Calculated properties

[dielectric-dependent r2SCAN hybrid on r2SCAN geometries] GaAs (gallium arsenide) (F-43m), Sb on As's site at the As core of the 30° Shockley partial, Burgers vector 1/6⟨112⟩, line along ⟨110⟩, glide plane (111), core structure: glide set, with its core atoms paired along the line, one defect per 16.0 Å of line (remark: the same calculation in r2SCAN missed its lab check in Si): dislocation binding energy of the defect with charge 0, positive if attractive = 0.24 eV
[r2SCAN] GaN (gallium nitride) (P6₃mc), interstitial Li at the perfect basal screw dislocation, Burgers vector 1/3⟨11-20⟩, line along ⟨11-20⟩, core structure: shuffle set, in the middle of a six-membered ring, one defect per 12.7 Å of line (remark: this method missed its lab check in Si): dislocation binding energy for a Fermi level 0.16 eV above the valence band maximum, positive if attractive = 0.19 eV, dislocation binding energy for a Fermi level 2.15 eV above the valence band maximum, positive if attractive = 0.96 eV
[HSE06 on r2SCAN geometries] Ge (Fd-3m), Bi on Ge's site at the perfect screw dislocation, Burgers vector 1/2⟨110⟩, line along ⟨110⟩, core structure: glide set, reconstructed with a double period, one defect per 16.1 Å of line (remark: the same calculation in r2SCAN missed its lab check in Si; the clean core has a lower form, which was corrected for; an electronic state is unsure): binding energy of the defect to the dislocation, positive for attraction, Fermi level 48% of the way from VBM to CBM, charge state 0 at the core vs +1 in the bulk = 0.36 eV, dislocation binding energy of the defect with charge +1, positive if attractive = 0.35 eV
[HSE06 on r2SCAN geometries] CSi (P6₃mc), S on C's site at the C core of the basal 90° Shockley partial, 4H polytype, Burgers vector 1/3⟨1-100⟩, line along ⟨11-20⟩, glide plane (0001), core structure: glide set, with the single-period reconstruction, one defect per 12.3 Å of line (remark: the same calculation in r2SCAN missed its lab check in Si; the clean core has a lower form, which was corrected for): dislocation binding energy for a Fermi level 0.51 eV above the valence band maximum, positive if attractive = 0.87 eV, dislocation binding energy for a Fermi level 2.61 eV above the valence band maximum, positive if attractive = 3.27 eV
[dielectric-dependent r2SCAN hybrid on r2SCAN geometries] AlN (aluminum nitride) (P6₃mc), Ni on Al's site at the threading mixed (a+c) dislocation, b = 1/3⟨11-23⟩, line direction [0001], slip plane (1-100), lowest-energy core found, one defect every 10.0 Å along the line (remark: the same calculation in r2SCAN missed its lab check in Si; may not be converged with the cell's size): dislocation binding energy of the defect with charge -1, positive if attractive = 1.55 eV
[dielectric-dependent r2SCAN hybrid on r2SCAN geometries] Si (Fd-3m), Ta on Si's site at the perfect 60° dislocation, Burgers vector 1/2⟨110⟩, line along ⟨110⟩, glide plane (111), core structure: glide set, with a 5/7 ring and its core atoms paired along the line, one defect per 15.4 Å of line (remark: the same calculation in r2SCAN missed its lab check): Eb to the dislocation (Eb > 0 attractive), EF at midgap, q_core = +1, q_bulk = 0 = 1.75 eV
[r2SCAN] InP (indium phosphide) (F-43m), interstitial Ni at the In core of the 90° Shockley partial, Burgers vector 1/6⟨112⟩, line along ⟨110⟩, glide plane (111), core structure: glide set, with the double-period reconstruction, one defect per 16.7 Å of line (remark: this method missed its lab check in Si; the clean core has a lower form, which was corrected for): dislocation binding energy of the defect with charge 0, positive if attractive = 0.62 eV
[HSE06 on r2SCAN geometries] GaP (gallium phosphide) (F-43m), Ga vacancy at the Ga core of the 30° Shockley partial, Burgers vector 1/6⟨112⟩, line along ⟨110⟩, glide plane (111), core structure: glide set, with its core atoms paired along the line, one defect per 15.4 Å of line (remark: the same calculation in r2SCAN missed its lab check in Si; includes the potential of a charged line, which depends on the cell): Eb to the dislocation (Eb > 0 attractive), EF at midgap, q_core = -1, q_bulk = -2 = 2.05 eV
[r2SCAN] ZnS (zinc sulfide) (F-43m), Li on Zn's site at the S core of the 30° Shockley partial, Burgers vector 1/6⟨112⟩, line along ⟨110⟩, glide plane (111), core structure: glide set, unreconstructed, one defect per 15.2 Å of line (remark: this method missed its lab check in Si; the clean core has a lower form, which was corrected for; includes the potential of a charged line, which depends on the cell): dislocation binding energy of the defect with charge -1, positive if attractive = -0.17 eV
[r2SCAN] ZnO (P63mc), interstitial Na at the threading screw (c-type) dislocation, Burgers vector [0001], line along [0001], lowest core structure found, one defect per 10.4 Å of line (remark: this method missed its lab check in Si; the core shifts or is rebuilt, so it depends on the defects' spacing): dislocation binding energy for a Fermi level 0.1 eV above the valence band maximum, positive if attractive = 2.01 eV, dislocation binding energy for a Fermi level 1.17 eV above the valence band maximum, positive if attractive = 2.01 eV
[HSE06 on r2SCAN geometries] AlSb (F-43m), Au on Al's site at the Sb core of the 90° Shockley partial, Burgers vector 1/6⟨112⟩, line along ⟨110⟩, glide plane (111), core structure: glide set, with the double-period reconstruction, one defect per 17.5 Å of line (remark: the same calculation in r2SCAN missed its lab check in Si; includes the potential of a charged line, which depends on the cell): dislocation binding energy of the defect with charge -2, positive if attractive = 1.21 eV, dislocation binding energy of the defect with charge -1, positive if attractive = 1.13 eV
[dielectric-dependent r2SCAN hybrid on r2SCAN geometries] C (Fd-3m), Al on C's site at the Lomer edge dislocation, Burgers vector 1/2⟨110⟩, line along ⟨110⟩, glide plane (001), core structure: 5/7 ring, one defect per 10.1 Å of line (remark: the same calculation in r2SCAN missed its lab check in Si; the crystal between the cell's cores is strongly sheared): dislocation binding energy of the defect with charge -1, positive if attractive = 6.14 eV